Task: estimate the AM05 result for Mn3V2PtC2 (Cm) (remark: doubtful).
Answer: calculated bandgap energy 0.00 eV

Task: estimate the vdW-DF2 result for the neutral V_{Hg} defect (site 2 of 3) in Hg3 Se1 Te5 Zn3 (No. 6) (24-atom supercell, referenced to the pure elements).
Answer: E_f 0.91 eV

Task: estimate the LDA result for the Pb_{Al} defect in Al2 Co3 Mo3 (No. 155) (1-in-8 replacement) (remark: doubtful: it includes the strain energy of another functional's geometry).
Answer: substitutional energy 2.30 eV

Task: estimate the HISS result for Fe2 Ga1 Mn1 (010) (No. 71) (4.0 Å thick film).
Answer: net magnetic moment μ 2.49 μ_B/atom

Q: What does HSE06 give for S4 Ti1 V1 (No. 109) (remark: doubtful: it includes the strain energy of another functional's geometry)?
A: The enthalpy of mixing ΔH_mix from the P42/mnm end members TiS₂ and VS₂ is 31.94 meV per atom.

Q: What does BLYP give for the Pb_{Ga} defect in Ga2 Hf6 Ru1 (No. 189) (1-in-6 replacement)?
A: The DOS near EF (about ±0.4 eV) is 0.960 states/eV per atom.

Task: estimate the PET-OMat-S (machine-learned potential) result for Al4 Mg1 Sr1 (No. 191).
Answer: C44 16.20 GPa, VRH Poisson's ratio 0.298, longitudinal sound speed in the polycrystalline material 5.078 km s⁻¹, shear sound speed (polycrystalline) 2.724 km s⁻¹ and Debye temperature (elastic) 319.6 K

Task: estimate the HSE06 result for the O_{P} defect (site 2 of 2) in As1 Ga4 N1 P2 (No. 8) (1-in-8 replacement) (remark: doubtful: it includes the strain energy of another functional's geometry).
Answer: substitutional energy -0.78 eV

Task: estimate the vdW-DF-C09 result for Al3 Co1 La3 Sn2 (10-10) (No. 189) (6.4 Å thick film) (remark: doubtful).
Answer: DOS near EF (about ±0.2 eV) 0.792 states/eV per atom

Q: What does r2SCAN give for Al1 Fe1 Ir1 Nb1 (No. 216)?
A: The calculated bandgap energy is 0.00 eV.

Q: What does PBEsol give for the Si_{In} defect in L12 UIn₃ (1-in-24 replacement)?
A: The substitutional energy is -0.01 eV.

Q: What does r2SCAN give for Cs substituting for Ba (9-fold site) in Ba3SrPt2O9 (P-3m1) (1 in 6)?
A: The substitutional energy is 4.41 eV.